Computed values

Calculations on Os4Cr3ScHg6Ba2O24 (space group R-3, No. 148) with r2SCAN+rVV10 yield a formation enthalpy of -1.57 eV/atom. With r2SCAN+U, we obtain for neodymium orthoferrite (NdFeO3) (space group Pnma, No. 62) a maximum altermagnetic splitting ΔE_max of 0.10 eV, a mean altermagnetic band splitting of 0.013 eV and an energy gain of the most stable altermagnetic configuration over the lowest non-altermagnetic one of 32.1 meV per magnetic atom. Calculations on In4(C4H10S)F12·H2O (space group P1, No. 1) with r²SCAN yield a density of 3.53 g cm⁻³, a formation energy ΔE_cp relative to the most competing phases of 60 meV/atom and a cohesive energy (E_coh) of 3.93 eV/atom. Calculations on Y2Sr3P4 (space group I4/mmm, No. 139) with r²SCAN yield a density of 3.84 g cm⁻³, a formation energy ΔE_cp relative to the most competing phases of 212 meV/atom, a cohesive energy (E_coh) of 4.34 eV/atom and an electronic density of states at the Fermi level N(E_F) of 0.40 per eV per atom. With r²SCAN, we obtain for Mn6VC3 (space group P63mc, No. 186) a mean atomic volume of 10.0 Å^3/atom. Calculations on Ga2Sr2O5 (space group Pbca, No. 61) with r2SCANh yield a net magnetization of 0.00 μB per atom. Calculations on SnPtIrSiSb (space group P21, No. 4) with r2SCAN+rVV10 yield a formation enthalpy of -0.50 eV/atom. Calculations on GeSiSe4 (space group C2/m, No. 12) with r2SCAN+rVV10 yield a net magnetization of 0.00 μB per atom. Calculations on the (101) face of MnMo3 (space group P4/mmm, No. 123) with r²SCAN yield a surface energy γ of 2.89 J/m^2. Calculations on CrFe3B3 (space group Pnma) (u: 6.6, j: 0.76, double counting: fixed, bands: pbesol, kelvin: 600) with PBEsol+DMFT at 600 K with U = 6.6 eV, J = 0.76 eV and a fixed double counting, paramagnetic yield a paramagnetic DMFT band gap of 0.0 eV, a mass renormalisation factor within DMFT of 2.63, a γ per formula unit (DMFT) of 89.6 mJ/(mol K²), a largest PM-state long-lived site magnetic moment along one axis calculated with DMFT of 1.25 μ_B and a largest DMFT instantaneous on-site magnetic moment (z component) of 2.19 μ_B. With r2SCAN+rVV10, we obtain for Nb2SrO5 (space group P2/m, No. 10) a formation enthalpy of -3.06 eV/atom. Calculations on LiSn2As2 (space group R-3m) with rev-vdW-DF2 yield a net magnetization of 0.00 μB per atom. With r²SCAN, we obtain for CoAs (space group Pnma) a largest local moment of 0.38 μ_B, a volume magnetization μ_0M of 0.15 T, an absolute value of the spin polarization at E_F of 48 % and a ferromagnetic stabilization energy relative to the lowest competing magnetic order of 11 meV per magnetic atom. Calculations on CuLaSrN2 (space group I41/amd, No. 141) with r²SCAN yield a density of 5.92 g cm⁻³, a formation energy ΔE_cp relative to the most competing phases of -21 meV/atom and a cohesive energy (E_coh) of 4.80 eV/atom. With r2SCAN+rVV10, we obtain for MnTaNb2S6 (space group P1) a density of 5.51 g cm⁻³, a formation energy ΔE_cp relative to the most competing phases of 108 meV/atom, a cohesive energy (E_coh) of 5.60 eV/atom and an electronic density of states at the Fermi level N(E_F) of 0.20 per eV per atom. With r2SCAN+rVV10, we obtain for Mo2Sb3P2 (space group P3m1, No. 156) a mean atomic volume of 20.9 Å^3/atom. With LDA against the same mixture relaxed again, we obtain for Mn2HgCd (space group I4/mmm) (compare: mixture) an E(compound) − E(competing-phase mixture) in DFT-LDA of 478 meV/atom. With r²SCAN, we obtain for Ir2Cr (space group Cmcm, No. 63) a formation enthalpy of -0.17 eV/atom. Calculations on Al8Mn4Ca (space group I4/mmm, No. 139) (double counting: fixed, kelvin: 600) with r2SCAN+DMFT at 600 K with a fixed double counting, paramagnetic yield a largest DMFT instantaneous on-site magnetic moment (z component) of 2.44 μ_B. With a study of an altermagnet's splitting in HSE06 (with r2SCAN's k-mesh correction), we obtain for K2CuMn2S4H (space group Aem2, No. 39) (remark: from a coarse k-mesh) a HSE06 mean altermagnetic band splitting of 0.061 eV. Calculations on CuC5 (space group R-3m, No. 166) with r2SCAN+rVV10 yield a density of 3.36 g cm⁻³, a formation energy ΔE_cp relative to the most competing phases of 149 meV/atom, a cohesive energy (E_coh) of 6.96 eV/atom and an electronic density of states at the Fermi level N(E_F) of 0.05 per eV per atom. Calculations on the (001) surface of Co2MnSi (space group Cmcm) with r²SCAN yield a surface energy γ of 2.34 J/m^2. Calculations on Ti2CuSn (space group Cmcm) with r²SCAN yield a density of 6.91 g cm⁻³, a formation energy ΔE_cp relative to the most competing phases of 56 meV/atom, a cohesive energy (E_coh) of 4.39 eV/atom and an electronic density of states at the Fermi level N(E_F) of 0.46 per eV per atom. Calculations on the (100) face of AuCsI4O12 (space group P-1, No. 2) with r²SCAN yield an IP of 7.00 eV.